DFT results

## V_O + H near the interface of a-Al₂O₃ on a-InGaZnO₄, z = 1.5 Å into amorphous InGaZnO₄, with z = 0 at interface 1
DFT-r2SCAN results
remark: one site in one model; a nearby site is lower; a lower state of another sort isn't counted; a lower structure may be missing; the passivant doesn't stay bonded at the defect; includes a wider rearrangement of the stack; not checked against measurements
binding energy versus interstitial H 4.7 Å into amorphous InGaZnO₄, positive if bound, p-type limit with EF at the a-InGaZnO₄ VBM: -0.27 eV
H binding energy relative to interstitial H 4.7 Å into a-InGaZnO₄, positive if bound, EF at midgap of a-InGaZnO₄: -0.27 eV
binding energy of H relative to interstitial H at 4.7 Å into the amorphous InGaZnO₄, positive for bound, EF at the a-InGaZnO₄ CBM: -0.27 eV